formula	system	theory	remark	initial-state Ga 1s binding-energy shift (relative to its element's mean in the defect-free film) [eV]	initial-state Ga 1s binding-energy shift (relative to the same atom without the defect) [eV]
a-InGaO (In:Ga = 1:2)	Ga atom (bonded to 4 O; to 5 O without the defect; 2.27 Å from the defect) at an O vacancy holding one H (charge +1; as H on metal; the missing O was bonded to 3 Ga; nearest metals Ga at 1.9 Å, Ga at 2.3 Å, Ga at 2.7 Å, Ga at 2.9 Å and Ga at 2.9 Å)	r²SCAN	not checked against measurements; a learned potential made the glass; without the cell's charged background, about 0.2 eV higher per unit of positive charge; with the core hole its sign may differ	-0.01	0.32
a-GaZnO (Ga:Zn = 2:1)	Ga atom (bonded to 4 O; 3.80 Å from the defect) at an O vacancy holding one H (charge +1; as H on metal; the missing O was bonded to 2 Ga and 1 Zn; nearest metals Ga at 1.9 Å, Zn at 2.0 Å, Ga at 2.5 Å, Ga at 2.5 Å and Zn at 3.5 Å)	r²SCAN	not checked against measurements; a learned potential made the glass; includes a lasting rearrangement of the glass; without the cell's charged background, about 0.2 eV higher per unit of positive charge; with the core hole its sign may differ	0.22	0.42
a-InGaO (In:Ga = 2:1)	Ga atom (bonded to 5 O; 3.71 Å from the defect) at an O vacancy holding one H (charge -1; as H on metal; the missing O was bonded to 2 In and 2 Ga; nearest metals In at 1.9 Å, Ga at 1.9 Å, Ga at 2.1 Å, In at 2.6 Å and Ga at 3.5 Å)	r²SCAN	not checked against measurements; a learned potential made the glass; metals trap two of the electrons, and in HSE06 such forms are almost never as stable as charge +1; without the cell's charged background, about 0.2 eV higher per unit of positive charge; with the core hole its sign may differ	0.30	-0.07
amorphous In-Ga oxide (In:Ga = 1:1)	Ga atom (bonded to 4 O; 3.42 Å from the defect) at an O vacancy (charge +2; the missing O was bonded to 1 In and 2 Ga; nearest metals Ga at 1.8 Å, Ga at 2.3 Å, In at 2.5 Å, In at 3.1 Å and In at 3.4 Å)	r²SCAN	not checked against measurements; a learned potential made the glass; without the cell's charged background, about 0.2 eV higher per unit of positive charge; with the core hole its sign may differ	-0.05	-0.11
a-InGaO (In:Ga = 1:5)	Ga atom (with a share of the trapped electrons; neighbours O at 1.93, 1.96 and 2.00 Å; nearest metal Ga at 2.62 Å; 1.3 Å from the defect) at an O vacancy (charge 0; the missing O was bonded to 1 In and 2 Ga; nearest metals Ga at 1.3 Å, Ga at 1.4 Å, In at 2.6 Å, Ga at 3.3 Å and In at 3.7 Å)	r²SCAN	not checked against measurements; a learned potential made the glass; with the core hole its sign may differ	0.21	0.20
a-GaZnO (Ga:Zn = 5:1)	Ga atom (bonded to 5 O; to 4 O without the defect; 2.29 Å from the defect) (the higher in shift of 2 such) at interstitial H (charge -1; as a hydroxyl; nearest metals Ga at 2.3 Å, Ga at 2.3 Å, Zn at 3.0 Å, Ga at 3.0 Å and Ga at 3.1 Å)	r²SCAN	not checked against measurements; a learned potential made the glass; the structure isn't a minimum in HSE06; metals trap two of the electrons; without the cell's charged background, about 0.2 eV higher per unit of positive charge; with the core hole its sign may differ	-0.27	-0.52
a-In–Ga–Zn–O with cation ratio In:Ga:Zn = 2:3:1	Ga atom (neighbours O at 1.86, 1.90, 1.91 and 1.99 Å; H at 1.63 Å; nearest metal Ga at 3.00 Å; 1.63 Å from the defect) at an O vacancy with one H 2.9 Å away (charge -1; as H on metal; the missing O was bonded to 2 In and 2 Ga; the metals nearest to the vacant site are Zn at 0.9 Å, In at 2.2 Å, In at 2.4 Å, Ga at 2.6 Å and Zn at 3.4 Å)	r²SCAN	not checked against measurements; a learned potential made the glass; metals trap two of the electrons, and in HSE06 such forms are almost never as stable as charge +1; without the cell's charged background, about 0.2 eV higher per unit of positive charge; with the core hole its sign may differ	-0.17	0.02
amorphous InGaZnO4 of low density (4.75 g/cm³)	Ga atom (bonded to 4 O; 2.46 Å from the defect) at two interstitial H from a split H2 (charge 0; as one H on metal and a hydroxyl; the metals nearest to either H are Zn at 1.6 Å, Ga at 2.5 Å, Zn at 2.5 Å, Ga at 3.2 Å and In at 3.7 Å)	r²SCAN	not checked against measurements; a learned potential made the glass; with the core hole its sign may differ	0.15	0.19
amorphous Ga-Zn oxide (Ga:Zn = 1:5)	Ga atom (bonded to 4 O; 3.69 Å from the defect) at an O vacancy (charge 0; the missing O was bonded to 1 Ga and 3 Zn; nearest metals Ga at 1.6 Å, Zn at 1.7 Å, Zn at 2.6 Å, Zn at 2.8 Å and Ga at 3.2 Å)	r²SCAN	not checked against measurements; a learned potential made the glass; with the core hole its sign may differ	-0.05	-0.05
Ga₂O₃ in the amorphous state	Ga atom (bonded to 4 O; 3.83 Å from the defect) at interstitial H (charge +1; as a hydroxyl; nearest metals Ga at 2.4 Å, Ga at 2.7 Å, Ga at 3.1 Å, Ga at 3.3 Å and Ga at 3.3 Å)	r²SCAN	not checked against measurements; a learned potential made the glass; without the cell's charged background, about 0.2 eV higher per unit of positive charge; with the core hole its sign may differ	-0.59	0.01
a-In–Ga–Zn–O with cation ratio In:Ga:Zn = 1:1:2	Ga atom (bonded to 4 O; 3.27 Å from the defect) at an O vacancy holding two H (charge +2; as one H on metal and a hydroxyl; the missing O was bonded to 2 In and 2 Zn; nearest metals Zn at 1.9 Å, In at 2.2 Å, In at 2.5 Å, Zn at 2.6 Å and Ga at 3.3 Å)	r²SCAN	not checked against measurements; a learned potential made the glass; without the cell's charged background, about 0.2 eV higher per unit of positive charge; with the core hole its sign may differ	0.04	0.11
amorphous In-Ga-Zn oxide (In:Ga:Zn = 2:1:2)	Ga atom (with a share of the trapped electrons; neighbours O at 1.91, 1.96 and 2.01 Å; nearest metal In at 2.78 Å; 1.56 Å from the defect) at an O vacancy with one H 2.2 Å away (charge -1; as H on metal; the missing O was bonded to 3 In and 1 Ga; the metals nearest to the vacant site are Ga at 1.6 Å, In at 2.2 Å, In at 2.5 Å, In at 2.5 Å and Ga at 3.4 Å)	r²SCAN	not checked against measurements; a learned potential made the glass; it may ionize in a larger cell; metals trap two of the electrons, and in HSE06 such forms are almost never as stable as charge +1; without the cell's charged background, about 0.2 eV higher per unit of positive charge; with the core hole its sign may differ	0.28	0.03